With PET-OMAD-S (machine-learned potential), we obtain for a neutral vacancy on the tungsten sublattice (VW) (site 1 of 3) in monoclinic NbW3SSe7 in Pm, monoclinic (24-atom supercell, referenced to the pure elements) (remark: doubtful: it includes the strain energy of another functional's geometry) an E_f of 4.34 eV. With r2SCAN+rVV10, we obtain for a neutral Ni vacancy (6-fold site) in CuCo3Ni2S8 in R3m (28-atom cell, from the pure elements) (remark: doubtful: it includes the strain energy of another functional's geometry) an E_f of 3.14 eV. Calculations on a neutral vacancy on the arsenic sublattice (VAs) (site 1 of 2) in tetragonal In8N3As5 in I-4m2, tetragonal (32-atom supercell, referenced to the pure elements) with HSE06 hybrid DFT (remark: doubtful: it includes the strain energy of another functional's geometry) yield an E_f of 1.55 eV. Calculations on a neutral vacancy on the cesium sublattice (VCs) in monoclinic CsLiMgS2 in C2/m, monoclinic (30-atom supercell, referenced to the pure elements) with vdW-DF2 (remark: doubtful: it includes the strain energy of another functional's geometry) yield an E_f of 3.39 eV. With PET-OMAD-S (machine-learned potential), we obtain for a neutral vacancy on the indium sublattice (VIn) in tetragonal La5Ag2In in I4/mcm, tetragonal (32-atom supercell, referenced to the pure elements) (remark: doubtful: it relaxed to a cell whose proportions differ from the given one's by over 8%) an E_f of 1.69 eV. Calculations on neutral antisite mercury on the zinc sublattice (HgZn) in rhombohedral ordered Hg0.5Zn0.5S in R3m, rhombohedral (28-atom supercell, referenced to the pure elements) with r2SCAN meta-GGA yield an E_f of 1.45 eV. With MACE-MPA-0 (machine-learned potential), we obtain for a neutral vacancy on the platinum sublattice (VPt) (next to 5 Al and 3 Ni) in rhombohedral Pt2NiAl3 in R3m, rhombohedral (24-atom supercell, referenced to the pure elements) an E_f of 2.11 eV. Calculations on a neutral Hf vacancy (next to 5 Ge, 5 Hf and 5 Ti) in Hf5Ti5Ge6 in Amm2 (32-atom cell, from the pure elements) with r2SCAN meta-GGA yield an E_f of 3.22 eV.